DFT results

When trigonal ZnMgO$_2$ (space group P3m1) (P3m1 order with 50% unlike pairs) is calculated with DFT-PBE, the energy relative to the P3m1 order with 17% unlike pairs is -5.875 meV/atom.

When CuPt-ordered In2PAs (space group R3m) is calculated with PET-MAD-S 1.6+D3(BJ) (machine-learned potential), the energy relative to the P3m1 order with 17% unlike pairs is -0.255 meV/atom.

When trigonal AlGaN$_2$ (space group P3m1) (P3m1 order with 33% unlike pairs) is calculated with PBE+D3, the energy relative to the P3m1 order with 17% unlike pairs is 0.134 meV/atom.

We ran DFT (LDA) on hexagonal In$_4$Se$_3$S (space group P$\bar{6}$m2) (remark: doubtful: it includes the strain energy of another functional's geometry) and found that its energy relative to the P3m1 order with 17% unlike pairs is -0.024 meV/atom.